DFT results

compound	space group	system	method	calculated Eg [eV]
Ta3Cr4	#139	-	hybrid DFT (HSE06)	0.00
HfSn2S3Se3	#146	-	hybrid DFT (HSE06)	1.13
CuAgSbO3	#7	pressurized to 2.5 GPa	DFT (r2SCAN)	1.37
SnHgS2	#156	pressurized to 2 GPa	HSE06@PBE	1.06